DFT results

With DFT-HSE06, we obtain for a neutral Ag vacancy (site 1 of 3) in MgAg3 (C2/m) (32-atom cell, Ag-rich) (remark: doubtful: it includes the strain energy of another functional's geometry) an energy of formation of 0.8 eV. With SevenNet-l3i5+D3(BJ) (machine-learned potential), we obtain for a neutral N interstitial in WGeAs (C2/m) (36-atom cell, from the pure elements) an energy of formation of 1.6 eV. Calculations on a neutral Al vacancy (11-fold site) in BaPt4Al6 (P-6m2) (33-atom cell, from the pure elements) with r2SCAN+SOC (remark: doubtful: it includes the strain energy of another functional's geometry) yield an energy of formation of 2.5 eV. Calculations on neutral antisite platinum on the iron sublattice in Pt2FeTa (I4/mmm) (36 atoms per supercell, pure elements as reference) with DFT-PBEsol yield an energy of formation of -0.4 eV. Calculations on a neutral zirconium vacancy in SnZrS3Se (C2/m) (24 atoms per supercell, pure elements as reference) with DFT-HSE06 (remark: doubtful: it includes the strain energy of another functional's geometry) yield an energy of formation of 7.7 eV. Calculations on neutral antisite gallium on the magnesium sublattice in Ga3LaMg4 (P4/mmm) (32 atoms per supercell, pure elements as reference) with DFT-HSE06 (remark: doubtful: it includes the strain energy of another functional's geometry) yield an energy of formation of -0.1 eV. With r2SCAN+SOC, we obtain for a neutral calcium vacancy in CuIrCa2N (P4/mmm) (30 atoms per supercell, pure elements as reference) (remark: doubtful: it includes the strain energy of another functional's geometry) an energy of formation of 2.7 eV. Calculations on a neutral Mn vacancy (site 2 of 2) in NbMn2 (P63/mmc) (36-atom cell, Nb-rich) with OFR2 (remark: doubtful: it includes the strain energy of another functional's geometry) yield an energy of formation of 2.2 eV. Calculations on a neutral S vacancy (site 6 of 8) in Hf2ZrTiS8 (P3m1) (36-atom cell, from the pure elements) with rVV10 yield an energy of formation of 1.7 eV. With r2SCAN+D4+SOC, we obtain for a neutral Au vacancy in SrAuSi (P3m1) (54-atom cell, from the pure elements) (remark: doubtful: it includes the strain energy of another functional's geometry) an energy of formation of 2.4 eV. Calculations on a neutral B vacancy in Nb2FeB2 (P4/mbm) (30-atom cell, from the pure elements) with DFT-HSE06 (remark: doubtful: it includes the strain energy of another functional's geometry) yield an energy of formation of 3.2 eV. With DFT-r2SCAN, we obtain for a neutral H interstitial in Ba4Bi2O (P21/m) (28-atom cell, from the pure elements) an energy of formation of 0.5 eV.